beta-Si3N4, 6h N site / r²SCAN / N-Si bond length (3 nearest Si atoms) 1.74 Å / radial force constant kr between N and each of its 3 nearest Si neighbours 15.7 eV/Å²
Si, point defect N_{Si}, charge -1, N relaxed off the site / PBEsol (remark: from a small supercell, whose images affect the defect strongly) / N–Si distance for the 3 nearest Si atoms among the neighbors of N and of its initial site 1.84 Å / interatomic distance between N and the 4th nearest of the silicon atoms neighboring it or its starting position 3.01 Å